Relaxed structures from a DFT study of the reaction Ni(CH2CHCH2)2* → Ni(CH2CHCH2)(CH2CHCH)* + H* on Al/Ni-terminated NiAl(110) precovered with 6.4 CH3 per nm²

They can include metastable forms and reference structures, such as a clean host or a free molecule. Learned potentials proposed many of the starting structures, and made any amorphous part.

A slab (Al32C6H18Ni32), relaxed in rev-vdW-DF2 with the first 32 atoms held:
88
Lattice="9.9787 0 0 -3.3262 9.408 0 0 0 25" pbc="T T F"
Ni 0 0 6
Al 2.495 0 6
Ni 4.989 0 6
Al 7.484 0 6
Al -0.832 2.352 6
Ni 1.663 2.352 6
Al 4.158 2.352 6
Ni 6.652 2.352 6
Ni -1.663 4.704 6
Al 0.832 4.704 6
Ni 3.326 4.704 6
Al 5.821 4.704 6
Al -2.495 7.056 6
Ni 0 7.056 6
Al 2.495 7.056 6
Ni 4.989 7.056 6
Al 0.832 1.176 8.037
Ni 3.326 1.176 8.037
Al 5.821 1.176 8.037
Ni 8.316 1.176 8.037
Ni 0 3.528 8.037
Al 2.495 3.528 8.037
Ni 4.989 3.528 8.037
Al 7.484 3.528 8.037
Al -0.832 5.88 8.037
Ni 1.663 5.88 8.037
Al 4.158 5.88 8.037
Ni 6.653 5.88 8.037
Ni -1.663 8.232 8.037
Al 0.832 8.232 8.037
Ni 3.326 8.232 8.037
Al 5.821 8.232 8.037
Al -0.797 2.35 9.993
Ni 1.69 2.335 10.028
Ni -1.644 4.683 10.022
Ni 3.351 4.684 10.028
Al 5.843 4.684 10.001
Ni 0.026 7.044 10.024
Al 2.508 7.024 9.993
Al -0.805 9.393 10.001
Al 4.196 2.325 10.102
Ni 6.673 2.305 10.141
Al 0.854 4.688 10.054
Al -2.482 7.046 10.096
Ni 5.028 7.055 10.129
Ni -3.312 9.372 10.129
Ni 1.714 9.405 10.142
Al 4.188 9.387 10.174
Ni 3.276 1.125 11.997
Al 0.858 1.216 12.034
Ni 8.437 1.351 11.985
Ni 0.014 3.551 12.006
Ni 5.02 3.594 11.997
Al 7.498 3.572 12.039
Al 4.128 5.845 12.034
Ni 6.616 5.817 11.99
Ni 1.645 5.859 12.006
Ni 3.2 8.061 11.984
Al 0.794 8.204 12.04
Ni -1.616 8.286 11.99
Al 2.541 3.496 12.083
Al -0.823 5.872 12.058
Al 5.882 1.133 12.329
Al 5.828 8.227 12.324
C -0.284 2.007 13.703
C 6.398 4.371 13.712
C 3 6.657 13.702
C -0.326 8.97 13.714
H 3.061 0.614 14.067
H 8.731 1.6 14.071
H -0.212 3.06 14.053
H 5.425 3.966 14.064
H 6.459 5.426 14.054
H 2.032 6.235 14.051
H 3.059 7.699 14.075
H -1.304 8.566 14.052
H 0.498 1.461 14.271
H 7.169 3.832 14.3
H 3.775 6.102 14.27
H 0.433 8.416 14.303
C 5.87 1.141 14.376
C 5.783 8.256 14.37
H 5.027 1.745 14.749
H 5.762 0.128 14.796
H 6.793 1.567 14.798
H 5.698 7.239 14.783
H 6.705 8.69 14.786
H 4.935 8.842 14.758
